DFT results

compound  symmetry  case  method  remark  result
the aqueous equilibrium [Mn(H3SiO4)(H2O)5]⁺ + H3SiO4⁻ ⇌ [Mn(H3SiO4)2(H2O)4] + H2O  -  ligand, in any protonation state: silicate  PBE0-D3(BJ)/SMD//B3LYP-D4 with no outer waters  the same calculation in ωB97M-V/SMD missed its lab check; the method's mean absolute error on like measurements is 10.0 log units  log10 of the binding constant at 25 °C 9.4
cubic BAs  -  C–Si complex (C_As–Si_B), global-minimum configuration found for each charge state  DD-r2SCAN  not checked against measurements  relaxation volume (charge 0) -4.7 Å³; slope of the formation energy with tensile biaxial strain in the (001) plane (charge 0) 66 meV/%; slope of the formation energy with tensile strain under uniaxial stress along [110] (charge 0, minimum over orientations) 27 meV/%; slope of the formation energy with tensile strain under uniaxial stress along [110] (charge 0, maximum over orientations) 37 meV/%
SrTiO3 in the amorphous state  -  reaction Ti-O + HCl → Ti-Cl + H-O of one molecule with one Ti-O bond, one typical scissile bond of 2.12 Å, first coordination shell of the attacked Ti: 5 O, of the leaving O: 2 Ti, 2 Sr at 97°, 100° and 134° from the bond  r2SCAN+rVV10  this method missed its lab check on reaction energies; a learned potential made the glass; other bonds change too; the search is unsure in glasses with a metal; the molecule falls apart with no barrier  reaction energy (from the free gas and the empty glass, negative if favourable) -0.25 eV
c-In2O3  -  P replacing O (P_O), charge state +3, P relaxed off-center, resembling an interstitial–vacancy pair, free-carrier scattering neglected  HSE06 (partly with r2SCAN force constants) + T-matrix and Boltzmann transport  the same calculation in r2SCAN missed its lab check on dopants that give free carriers; the defect's scattering is probably a little low  threshold defect concentration (lowering the lattice thermal conductivity at 300 K by 10%) 9.8e+18 cm⁻³; threshold defect concentration (lowering the lattice thermal conductivity at 300 K by 50%) 2e+20 cm⁻³
intermetallic Al3Sc  Pm-3m, no. 221  vacancy-mediated migration of Y, begun from Y on an Al site and an Al vacancy, lowest pair configuration with Y relocated to an Sc site  optB86b-vdW on r2SCAN geometries  not checked against measurements; the host rearranges differently round the pair and the lone vacancy  solute-vacancy binding energy (positive if they attract) 0.71 eV
gaseous NbF4(py)  -  name: tetrafluoro(pyridine)niobium  ωB97M-V//ωB97X-D3(BJ)  not checked against measurements  adiabatic electron affinity 1.21 eV
hydroxylated (001) face of monoclinic-phase ZrO2 bearing 7.5 bridging OH groups per square nanometer  -  C atom (in C12H29N3Ta; bonded to 3 H and C; one of 7 alike) of the adsorbed product of the step O-H* + Ta(NtBu)(NEt2)3 → O-Ta(NtBu)(NEt2)2* + HNEt2, 0.93 nm⁻² coverage  PBEsol ΔSCF on r2SCAN+rVV10 geometries  not checked against measurements; the product may have lower forms  core-level C 1s binding-energy shift (relative to C bonded to 3 H and C in gaseous Ta(NtBu)(NEt2)3, C-C 1.53 Å) -0.34 eV
zinc-blende InP  F-43m  Mg on In's site next to P on In's site, charge -1, C1 symmetry, local vibrational mode: the 5th highest of 14 found about its light atoms, mostly of atoms other than the defect's P and Mg, in a phonon gap  r²SCAN  further local modes may be missing  share of the mode's kinetic energy (on a P 2.26 Å from the defect's P) 0.45; share of the mode's kinetic energy (on a P 2.28 Å from the defect's P) 0.18; share of the mode's kinetic energy (on a P 2.23 Å from the defect's P) 0.05; share of the mode's kinetic energy (on a nearby P) 0.02